{"compound": "bare W(110)", "system": "triethylaluminium adsorbed on a full inhibitor layer of (dimethylamino)trimethylsilane (bound by SiMe3(NMe2) → SiC5H14N* + ½ H2; 2.0 per nm²), 1.48 nm² cell, gas at 10 Pa", "method": "transition-state theory on rev-vdW-DF2//r2SCAN+rVV10", "remark": "not checked against measurements; with estimated vibrations", "log10 of the equilibrium fractional coverage by the intact molecule, ignoring reactions (250 °C)": -8.7}
{"compound": "SiOCH, modeled as methylated amorphous SiO₂ with 2.8 Si-CH₃ and 1.4 OH per nm²", "system": "1-octanethiol adsorbed, 10 Pa gas pressure, 2.90 nm² cell", "method": "transition-state theory on ωB97M-V//r2SCAN+rVV10", "remark": "not checked against measurements; one patch of a glass that a learned potential made; the slab may have a lower form", "log10 of the equilibrium fractional coverage by the intact molecule, ignoring reactions (250 °C)": -6.7}
{"compound": "amorphous Al2O3 with 7.2 OH per nm²", "system": "tris(dimethylamino)(methyl)silane adsorbed, 1.11 nm² cell, gas at 10 Pa", "method": "transition-state theory on rev-vdW-DF2//r2SCAN+rVV10", "remark": "not checked against measurements; one patch of a glass that a learned potential made; the slab has a lower form", "log10 of the equilibrium fractional coverage by the intact molecule, ignoring reactions (250 °C)": -9.2}
{"compound": "clean Mo(110)", "system": "TaCl5 adsorbed on a full inhibitor layer of aniline (bound by aniline → C6H6N* + ½ H2; 2.6 per nm²), less one molecule per cell,, 10 Pa gas pressure, 1.54 nm² cell", "method": "transition-state theory on optB88-vdW//r2SCAN+rVV10", "remark": "not checked against measurements; with estimated vibrations", "log10 of the equilibrium fractional coverage by the intact molecule, ignoring reactions (400 °C)": 0.0}
{"compound": "clean Ru(0001)", "system": "bis(ethylcyclopentadienyl)ruthenium adsorbed on a full inhibitor layer of benzenethiol (bound by PhSH → C6H5* + S* + ½ H2; 1.9 per nm²), less one molecule per cell,, 10 Pa gas pressure, 1.57 nm² cell", "method": "transition-state theory on rev-vdW-DF2//r2SCAN+rVV10", "remark": "not checked against measurements; the inhibitors move aside, over an unknown barrier; with estimated vibrations", "log10 of the equilibrium fractional coverage by the intact molecule, ignoring reactions (250 °C)": -0.1}
{"compound": "silicon (100) surface, 2×1 dimer reconstruction, with one hydrogen atom on each dimer atom", "system": "HfCl4 adsorbed on a full inhibitor layer of butylphosphonic acid (bound by BuPO3H2 + H* → PC4H10O3* + H2; 5.1 per nm²), less one molecule per cell,, 10 Pa gas pressure, 1.18 nm² cell", "method": "transition-state theory on rev-vdW-DF2//r2SCAN+rVV10", "remark": "not checked against measurements; with estimated vibrations", "log10 of the equilibrium fractional coverage by the intact molecule, ignoring reactions (250 °C)": -6.4}
{"compound": "non-crystalline TiO₂ with 4.1 surface OH groups per square nanometer", "system": "MoO2Cl2 adsorbed, 10 Pa gas pressure, 1.46 nm² cell", "method": "transition-state theory on rev-vdW-DF2//r2SCAN+rVV10", "remark": "not checked against measurements; one patch of a glass that a learned potential made", "log10 of the equilibrium fractional coverage by the intact molecule, ignoring reactions (250 °C)": -5.1}
{"compound": "NH₂/NH-terminated amorphous Si₃N₄ (4.3 NH₂/nm², 4.3 NH/nm²)", "system": "tetrakis(dimethylamido)hafnium adsorbed on a full inhibitor layer of methanesulfonic acid (bound by MeSO3H + NH2* → CH3SO3* + NH3; 3.4 per nm²), 10 Pa gas pressure, 1.16 nm² cell", "method": "transition-state theory on HSE06-D3(BJ)//r2SCAN+rVV10", "remark": "not checked against measurements; one patch of a glass that a learned potential made; the slab has a lower form; with estimated vibrations", "log10 of the equilibrium fractional coverage by the intact molecule, ignoring reactions (250 °C)": -11.9}